DFT results

| Compound | Space group | Method | Result | measured |
|---|---|---|---|---|
| tetragonal NbRb$_{2}$Se$_{4}$Tl | I$\bar{4}$2m | r²SCAN+rVV10 | density 4.92 g/cm^3; energy above the convex hull of competing phases 20 meV atom⁻¹; atomization energy per atom 3.80 eV atom⁻¹ | - |
| monoclinic Ag$_{5}$CuO$_{8}$Pt$_{2}$ | P2/m | r2SCAN meta-GGA | density 8.62 g/cm^3; energy above the convex hull of competing phases 0 meV atom⁻¹; atomization energy per atom 3.69 eV atom⁻¹; D(E$_{F}$) 0.12 per eV per atom | - |
| triclinic F$_{5}$MnOSb | P1 | r²SCAN+U | density 4.24 g/cm^3 | - |
| Si2O3Br2 | I41 | r²SCAN+rVV10 | mean atomic volume 20 Å³ per atom | - |
| trigonal O$_{3}$Sb$_{2}$ | P$\bar{3}$m1 | DFT (PBE) | density 6.66 g/cm^3; energy above the convex hull of competing phases 341 meV atom⁻¹; atomization energy per atom 3.89 eV atom⁻¹ | O3Sb2 (phase not stated): cohesive energy 4.14 eV per atom (heats of formation); O3Sb2 (valentinite, Pccn): density 5.829 g/cm³ (298 K, X-ray cell volume) |
| triclinic Br$_{5}$MnTi | P$\bar{1}$ | r²SCAN+U+rVV10 | calculated bandgap 1.9 eV | - |
| ilmenite-type GeO$_{3}$Zn | - | HSE06 hybrid DFT | calculated minimum direct band gap 4.61 eV | - |
| Tm2TeS2 | P-3m1 | r2SCAN meta-GGA | ΔE$_{f}$ -2.1 eV atom⁻¹ | - |